DFT results

Q: What does transition-state theory on r²SCAN+rVV10 (no better than guessing on published processes) give for the initial uptake of bis(1-dimethylamino-2-propoxo)copper with no inhibitor on bare Cu(111) versus methylated amorphous SiO2 (a model of SiOCH), with 2.8 Si-CH3 and 1.4 OH per nm² (precursor at 10 Pa) (remark: this method missed its lab check on sticking probabilities; first steps on ideal surfaces, not a film's selectivity; one patch of a glass that a learned potential made; the slab may have a lower form; this approach missed its lab check on selectivity; uptake on Cu(111) may be too high)?
A: The log10 uptake rate on Cu(111) minus log10 uptake rate on SiOCH at 150 °C is 0.9, the log10 uptake rate on Cu(111) minus log10 uptake rate on SiOCH at 250 °C is 0.7 and the log10 uptake rate on Cu(111) minus log10 uptake rate on SiOCH at 350 °C is 0.6.